| Formula | Space group | System | Method | Computed band gap [eV] |
|---|---|---|---|---|
| C7H6N4Se3 | P-1, no. 2 | - | HSE06+D3 | 2.53 |
| CSe | P213 | - | PBEsol+D3 | 0.00 |
| Cd4ZnHgSe5Te | Cm, no. 8 | - | r²SCAN | 0.52 |
| Sn5Ge2Si3 | Imm2, no. 44 | - | optB88-vdW | 0.00 |
| Zr2Hf2PtSe10 | P3m1, no. 156 | - | BEEF-vdW | 0.20 |
| CrPdAu6 | C2/m, no. 12 | - | r²SCAN | 0.00 |
| HfTiCo2Ge4 | P4mm | - | HSE | 0.00 |
| TeSe3O8 | Pm, no. 6 | -1% [010] uniaxial strain | HSE06+D3(BJ) | 4.79 |
| Hg7Cu | I4/mmm, no. 139 | - | GGA-PBEsol | 0.00 |
| Mo2SSeTe2 | R3m, no. 160 | - | HSE06+D3(BJ) | 0.87 |
| LiO2F | P42/ncm, no. 138 | - | RS-DDH | 4.47 |
| RbCrSnSe4 | P1, no. 1 | - | HSE | 0.70 |
| Mo3W5 | Im-3m | - | r2SCAN+D3(BJ)-ATM | 0.00 |
| In2Al5P5Sb2 | R3m | - | r²SCAN | 0.54 |
| ZnAl4As4S | R3m | - | WC | 1.44 |
| Mo8Ni | I4/mmm, no. 139 | - | HSE | 0.00 |